formula  symmetry  system  functional  remark  result
hafnium zirconium oxide HfZrO₄  Pc, No. 7  Ta(Hf)-V(Zr) associate, polar orthorhombic phase, Hf and Zr in alternate (001) planes, charge -1, atom: Ta with 7 O at 1.90 to 2.29 Å, part of the defect  PBEsol ΔSCF on r2SCAN geometries  such values missed their lab check, which had only other elements; the frozen core may make Ta's shifts 10 to 20% too large  Ta 4f XPS chemical shift vs. Ta on the Hf site (q = +1) -0.63 eV
monoclinic O₂Zr  P2₁/c, No. 14  Ge(Zr)-Ta(Zr) associate, charge +1, atom: Ta with 7 O at 1.94 to 2.28 Å, part of the defect  r2SCAN ΔSCF  such values missed their lab check, which had only other elements; the frozen core may make Ta's shifts 10 to 20% too large  Ta 4f XPS chemical shift vs. Ta on the Zr site (q = +1) -0.22 eV; initial-state contribution to the Ta 4f core-level shift relative to substitutional Ta on the Zr site in charge state +1 -0.22 eV; final-state screening term in ΔEB(Ta 4f) relative to Ta_Zr(q = +1) 0.00 eV